crystal	symmetry	case	functional	E_form [eV atom⁻¹]	observed
ZrVF6	Fm-3m, #225	-	r2SCAN+U	-3.66	-
Mn2FeMoO6	P1, #1	-	r2SCAN+U	-1.91	-
MgHfO3	R-3	-	DFT-HSE06	-3.25	-
NaGdO2	I41/amd, #141	-	DFT-r2SCAN	-2.97	-
Gd3AlO6	Cmc21	-	DFT-r2SCAN	-3.64	-
RbNiCoF6	Imma	-	r2SCAN+U	-2.45	-
NiSc3AlS7	P63, #173	-	DFT-r2SCAN	-1.68	-
CaAl2O4	P21, #4	-	DFT-r2SCAN	-3.31	CaAl2O4 (P21/c): formation enthalpy -2327 kJ/mol (298 K)
DyFe4Si2	Pnnm, #58	no spin	DFT-r2SCAN	-0.10	-
Cs2Pt3S4	Fmmm, #69	-	DFT-r2SCAN	-0.90	-
Co3Ga2	P4/mmm, #123	-	r2SCAN+rVV10	-0.15	-
LiTiCoSi	F-43m, #216	-	DFT-r2SCAN	-0.59	-